Computed values

formula, space group, case, theory, remark, result
Ag2Cr3SbS8, No. 166, at 600 kelvin, DFT (r2SCAN), -, lattice thermal conductivity (a) 2.2 W/(m K); lattice thermal conductivity (b) 2.2 W/(m K); lattice thermal conductivity (c) 2.0 W/(m K)
YbBi2O4Cl, No. 123, at 600 kelvin, DFT (r2SCAN), -, lattice thermal conductivity within one 100 nm grain (a) 4.2 W/(m K); lattice thermal conductivity within one 100 nm grain (b) 4.2 W/(m K); lattice thermal conductivity within one 100 nm grain (c) 0.61 W/(m K)
K6Pb2O5, P-1, at 300 K, DFT (r2SCAN), -, lattice thermal conductivity 1.0 W/(m K); isotopically pure lattice thermal conductivity 1.0 W/(m K); lattice thermal conductivity in 100 nm grains 0.81 W/(m K); lattice thermal diffusivity 0.62 mm²/s; isochoric heat capacity 1.66 MJ/(m³ K); heat capacity weighted anharmonic linewidth percent of frequency 4.5
Ba2S3, I41md, -, r2SCAN+rVV10 and r2SCAN, -, largest shear thickness coupling k2 21.3 %; largest clamped film e31f 0.95 C/m²; largest harvesting figure 7.2 GPa
Sr2Pt3O8, No. 166, at 600 kelvin, DFT (r2SCAN), -, cubic forces at classical thermal displacements percent of harmonic 19; four phonon percent of heat carrying phonons scattering 6; tunnelling percent of conductivity 4
K2Zr(BO3)2, No. 166, hole carriers, HSE06+SOC, -, Seebeck coefficient at 300 K (doping 1e+18 per cm³) 618 μV/K; Seebeck coefficient at 300 K (doping 1e+19 per cm³) 420 μV/K; Seebeck coefficient at 300 K (doping 1e+20 per cm³) 227 μV/K; Seebeck coefficient at 300 K (doping 1e+21 per cm³) 58 μV/K
NdYb3S6, No. 11, at 300 kelvin, r2SCAN+rVV10, "metallic, and in good metals electrons carry most of the heat; the lattice part leaves out scattering by electrons, so may be too high", lattice thermal conductivity within one 100 nm grain (a) 2.0 W/(m K); lattice thermal conductivity within one 100 nm grain (b) 3.5 W/(m K); lattice thermal conductivity within one 100 nm grain (c) 1.4 W/(m K)
Sr3LaP3, P213, at 300 K, r2SCAN+rVV10, -, lattice thermal conductivity 2.0 W/(m K); isotopically pure lattice thermal conductivity 2.0 W/(m K); lattice thermal conductivity in 100 nm grains 1.5 W/(m K); lattice thermal diffusivity 1.4 mm²/s; isochoric heat capacity 1.42 MJ/(m³ K); heat capacity weighted anharmonic linewidth percent of frequency 1.9
MgInBr3, Pnma, -, r2SCAN and r2SCAN+rVV10, -, highest polar longitudinal frequency 297 cm-1
CdZn3Se4, Amm2, -, r2SCAN and r2SCAN+rVV10, -, static permittivity 9.6
Be2(BO3)(OH)·H2O, P1, -, r2SCAN+rVV10 and r2SCAN, signs depend on the cell's orientation, piezoelectric stress coefficient (e11) 0.09 C/m²; piezoelectric stress coefficient (e12) -0.12 C/m²; piezoelectric stress coefficient (e13) -0.06 C/m²; piezoelectric stress coefficient (e14) 0.02 C/m²; piezoelectric stress coefficient (e15) 0.41 C/m²; piezoelectric stress coefficient (e16) 0.25 C/m²
NaSr2IO6, P21/c, holes, r2SCAN+SOC, "The holes are so heavy that they may hop rather than move in bands, which the calculation assumes", Seebeck coefficient at 300 K (doping 1e+18 per cm³) 786 μV/K; Seebeck coefficient at 300 K (doping 1e+19 per cm³) 588 μV/K; Seebeck coefficient at 300 K (doping 1e+20 per cm³) 390 μV/K; Seebeck coefficient at 300 K (doping 1e+21 per cm³) 196 μV/K